First-principles data

[PBEsol ΔSCF on r2SCAN+rVV10 geometries] 0.5 ML O(3-fold hollow)/Mo(110)-(2×1), C atom (in C6H8Ru; bonded to H, 2 C and Ru; one of 4 alike) of reacted (benzene)(1,3-cyclohexadiene)ruthenium (split into C6H8Ru (on Mo and O) and C6H6 (with no bond to the surface)), coverage 0.89 per nm² (remark: not checked against measurements; other products may be lower): core-level C 1s binding-energy shift (relative to C bonded to H, 2 C and Ru in gaseous Ru(C6H6)(chd), 1.42, 1.43 and 2.13 Å from its heavy neighbours, after adding the adsorbate-free surface's work function) = -0.33 eV
[PBEsol on HSE06 geometries] zinc-blende SiGe, phosphorus–vacancy defect pair (P_Ge–v_Si), an ordered alloy, charge -2, spin 1/2, about Cs symmetry, nucleus: Ge with 4 Si at 2.41 to 2.44 Å, 4.19 Å from the atom with the most spin, mean of 2 alike: Voronoi spin population of the atom = 0.025 electrons
[LDA] polar orthorhombic (Pca21) Hf0.5Zr0.5O2 with Y on 6.25% of the cation sites and Ta on 6.25% of the cation sites, stress-free, one quasi-random Hf14Zr14Y2Ta2O64 cell, single domain, axis 1 the long one and 3 along the polarization as counted from fluorite (remark: not checked against measurements): e33 piezoelectric coefficient = -1.63 C/m2, e31 piezoelectric coefficient = -1.27 C/m2, e32 piezoelectric coefficient = -1.49 C/m2, e15 piezoelectric coefficient = -0.16 C/m2, e24 piezoelectric coefficient = 0.76 C/m2
[LAK on r2SCAN geometries] glassy Ga2O3, Ga atom (bonded to 5 O; 2.96 Å from the defect) at an O vacancy (charge +2; the missing O was bonded to 3 Ga; nearest metals Ga at 2.4 Å, Ga at 2.4 Å, Ga at 3.0 Å, Ga at 3.2 Å and Ga at 3.5 Å) (remark: such values missed their lab check; a learned potential made the glass; includes a lasting rearrangement of the glass): nuclear quadrupole coupling constant C_Q of ⁷¹Ga = 37.9 MHz
[r2SCAN with a full core hole] glassy InGaZnO4, O atom (neighbours Ga at 1.87 Å (which has 4 O), Zn at 1.90 Å (4 O), In at 2.10 Å (5 O)), defect-free, quenched sample 2, 1 eV broadening, energy scale calibrated to ZnO's measured peak (remark: such values missed their lab check; a learned potential made the glass): O K-edge XANES onset energy at σ = 0.25 Mb = 531.92 eV, centroid energy of the O K-edge absorption spectrum between 528 and 548 eV = 538.62 eV, photon energy of the 1st of 3 absorption maxima at the oxygen K edge = 533.3 eV, O K-edge photoabsorption peak location (no. 2 of 3) = 534.8 eV, E_peak (O K-edge absorption, peak 3 of 3) = 538.0 eV
[optB88-vdW//rev-vdW-DF2] adsorbed SiCH2CHCH2 on Co/Si-terminated CoSi2(110) (remark: the same calculation in rev-vdW-DF2 missed its lab check): formation energy w.r.t. CH4(g) + SiH4(g) + H2(g) = 1.94 eV
[PBE0-D3(BJ)//ωB97X-D3(BJ)] gas-phase dissociative ionization e⁻ + Ru(EtCp)(CO)2 → Ru(EtCp)(CO)⁺ + CO + 2 e⁻ (remark: not checked against measurements): thermodynamic energy threshold E_thr at 0 K = 8.72 eV
[CCSD(T)//ωB97X-D3(BJ)] gas-phase ion-pair formation e⁻ + FeMe2 → FeMe⁺ + CH3⁻ + e⁻ (remark: not checked against measurements): thermodynamic energy threshold E_thr at 0 K = 9.73 eV
[harmonic transition-state theory on rev-vdW-DF2] dissociation of adsorbed CH2N into adsorbed HCN and H on Cu(111) (remark: this method missed its lab check on barriers): log10 kf(200 °C) in s⁻¹ = 2.6, log10 kf(300 °C) in s⁻¹ = 4.6, log10 kf(400 °C) in s⁻¹ = 6.0, log10 of the site-normalized backward rate constant in s⁻¹ at unit coverages, 300 °C = 7.5
[HSE06] polar orthorhombic (space group No. 29) Hf0.5Zr0.5O2 co-substituted with Al (6.25% of cation sites) and Y (6.25% of cation sites) plus compensating O-site vacancies (3.12% of O sites), stress-free, one quasi-random Hf14Zr14Al2Y2O62 cell, single domain, axis 1 the long one and 3 along the polarization as counted from fluorite (remark: not checked against measurements): C44 = 58 GPa, C55 = 46 GPa, C66 = 83 GPa
[transition-state theory on ωB97M-V//r2SCAN+rVV10] SiC (4H polytype, (0001) surface, one OH bound to each top Si), reaction O-H* + HfCl4 → O-HfCl3* + HCl, 0.98 nm² cell, gas at 10 Pa (remark: not checked against measurements; on the hexagonally stacked one of this polytype's two terraces; with estimated vibrations): −kB d ln k_des/d(1/T) of the gaseous product at 250 °C = 0.29 eV, 250 °C desorption rate constant of the gaseous product, as log10(k/s⁻¹) = 11.8
[ωB97M-V//ωB97X-D3(BJ)] gas-phase dissociation Zn(dmae)2⁺ (rearranged) → Zn(dmae) + dmae⁺ (rearranged), dmae: 2-dimethylaminoethoxo (remark: not checked against measurements): fragmentation energy at 0 K = 1.70 eV